Computed values

crystal  symmetry  case  theory  result
SrFeCoSi2  I-4m2  +1.5% biaxial strain in the (001) plane  r2SCAN  unit-cell parameter a 4.035 Å; c 10.44 Å; theoretical density 5.053 g/cm³; average distance from each atom to its closest neighbor 2.458 Å; shortest Co–neighbor distance in the first coordination shell 2.255 Å; first-shell Co bond distance (max.) 2.255 Å
Al2WO6  P-31m  -1.2% biaxial strain in the (0001) plane  r2SCAN  lowest zone-centre optic mode frequency (negative when imaginary) 270.5 1/cm; mean clamped-ion dielectric constant 4.827; mean long-wavelength refractive index 2.197; optical birefringence (extraordinary minus ordinary) 0.178